Simulation summary

amorphous InGaZnO4 of low density (5.53 g/cm³), In atom (bonded to 5 O; 3.96 Å from the defect) at an O vacancy (charge +2; the missing O was bonded to 1 Ga and 2 Zn; nearest metals Zn at 2.2 Å, Ga at 2.3 Å, Zn at 2.5 Å, Zn at 3.1 Å and Ga at 3.7 Å) by LAK on r2SCAN geometries (remark: such values missed their lab check, which had only other elements; a learned potential made the glass) => quadrupole coupling C_Q of ¹¹⁵In -253 MHz